Simulation summary

Within DFT-PBEsol, Ir2PdNiGe4 (Pm) is found to have a computed electronic band gap of 0.0 eV.
Within DFT-r2SCAN, Co₃Pd₅Ni₂ (P3m1, No. 156) (7.5 GPa) is found to have a computed electronic band gap of 0.0 eV.
LiAgSe (P2₁, No. 4) (under biaxial strain of +0.5% in the (001) plane) was studied in DFT-PBEsol, where its computed electronic band gap equals 0.0 eV.
A sheet of MgCl₂ was studied in DFT-HSE06, where its computed electronic band gap equals 7.3 eV.
Within DFT-PBE, a sheet of WMoO₆ is found to have a computed electronic band gap of 1.3 eV.
A sheet of Mo2SeTe3 (+1% uniaxial strain in its plane, at right angles to a shortest lattice vector, other dimensions held) was studied in DFT-HSE06, where its computed electronic band gap equals 1.7 eV.
Within DFT-PBEsol, B1 MgO is found to have a computed electronic band gap of 4.4 eV. As measured, it has a band gap of 7.7 eV (direct, optical).
In₈Se₇S (Cm, No. 8) was studied in DFT-HSE06, where its computed electronic band gap equals 1.1 eV.
InAlN2 (R-3m) was studied in WC, where its computed electronic band gap equals 1.9 eV. As measured, Al0.5In0.5N (alloy, wurtzite, P63mc) has an optical gap of 2.56 eV (film, sputtered on sapphire, degenerate n-type 10^20-10^21 cm-3, Burstein-Moss shifted).
Within revPBE+D3(BJ), a sheet of Bi4S3Te3 is found to have a computed electronic band gap of 1.1 eV.
Within HSE06@PBE, SnGeO₂ (P4/nmm, No. 129) (under biaxial strain of +3% in the (001) plane) is found to have a computed electronic band gap of 1.9 eV.
MgCdZn₂O₄ (P3m1, No. 156) was studied in GW (G0W0 from PBEsol), where its computed electronic band gap equals 1.3 eV.